MgO (magnesia), point defect O_i, charge +1, spin 1/2, about C2h symmetry, nucleus: O with 1 O at 1.32 Å and 3 Mg at 1.95 to 2.12 Å, part of the defect and with the most spin, mean of 2 alike by PBEsol on HSE06 geometries => ¹⁷O A_iso -11.3 MHz, b(¹⁷O) in A∥ = a + 2b -53.4 MHz, Voronoi atomic spin population ρ 0.294 electrons